Calculated properties

Compound	Space group	Case	Method	Remark	Result
Cl:Si(001)-2×1	-	band of the Si-Cl stretch of Cl bonded to Si (one mode per cell) at the reacting site before the step SiCl2(g) + Cl* → SiCl3* (at a surface Si atom), 2.4 nm² cell	PBEsol	not checked against measurements; rough, from few k-points	total in-plane IR intensity per cell (both components added) 16 km/mol
LaAl	Cmcm	r2SCAN structure, axes c < b < a	HSE06 + Boltzmann transport with a constant relaxation time	the same calculation in r2SCAN missed its lab check on Hall coefficients for a constant mean free path; so anisotropic that a polycrystal's value can lie far from the mean	ordinary Hall coefficient R<sub>0</sub> at 295 K in a weak field parallel to a (negative for electron-like carriers) -14.6 ×10⁻¹⁰ m³/C; ordinary Hall effect (OHE) coefficient in a weak b-axis magnetic field at 295 K (negative for electrons) 17.3 ×10⁻¹⁰ m³/C; ordinary part of the weak-field Hall coefficient at 295 K for H//c (R<sub>H</sub> < 0 if electron-like) -18.6 ×10⁻¹⁰ m³/C; direction-averaged initial slope dρ_H/dB of the ordinary Hall resistivity at 295 K (negative if electron-like) -5.30 ×10⁻¹⁰ m³/C
two-atom system of uncharged He and Hf in free space	-	lowest electronic state found, head-on collision, by centre-of-mass energy	scalar-relativistic LDA	not checked against measurements	closest-approach distance at 300 eV 0.4667 Å; closest-approach distance at 1000 eV 0.295 Å; closest-approach distance at 3000 eV 0.1817 Å
gaseous MoCp	-	name: (cyclopentadienyl)molybdenum	ωB97X-D3(BJ)	-	smallest molybdenum–carbon internuclear separation (central atom to ligand) 2.333 Å; maximum centre-to-ligand Mo–C distance 2.586 Å
2-atom Ir cluster on bare Si0.5Ge0.5(100), with buckled dimers (p(2×2))	-	lowest form found, including any reaction with the surface	r²SCAN+rVV10	this method missed its lab check; may include a change of the surface itself; an atom lies within the surface; it reacts with the surface, and a lower structure may well be missing	energy per atom relative to the bulk metal 0.76 eV; cluster binding energy per atom with respect to atoms in vacuum (> 0 if bound) 6.81 eV
B4 ZnO	-	Fe<sub>Zn</sub> center, charge +1, 5 unpaired electrons, no free-carrier scattering, 1e20 defects/cm³	PBEsol (partly with r²SCAN force constants) + T-matrix and Boltzmann transport	the same calculation in r2SCAN missed its lab check on dopants that give free carriers; the defect's scattering is probably a little low; leaves out scattering by the defect's spin or reorientation	phonon thermal conductivity normal to the c-axis at 300 K 41.9 W/m·K; κ<sub>L</sub> ∥ c at 300 K 45.4 W/m·K
gas-phase reaction InMe2(nBu) → InMe2 + nBu	-	-	a collision-limit estimate on PBE0-D3(BJ)	not checked against measurements	log₁₀ of the upper-bound high-pressure-limit rate coefficient in s⁻¹ at 200 °C -6.6; log₁₀ of the upper-bound high-pressure-limit rate coefficient in s⁻¹ at 300 °C -2.0; log₁₀ of the upper-bound high-pressure-limit rate coefficient in s⁻¹ at 400 °C 1.2
interstitial O<sub>2</sub> molecule in 2:1:3 amorphous In-Ga-Zn oxide (ratio In:Ga:Zn)	-	at a site beside a void where it rests at charge 0 as a triplet O2 molecule, with O bonded to no metal, and O bonded to no metal	r²SCAN	a learned potential made the glass; not checked against measurements, and a related check on crystals missed; one site in one model; in a larger cell the conduction band may take its electrons	(0/-) charge transition level below the CBM -0.05 eV; (-/2-) charge transition level below the CBM 0.41 eV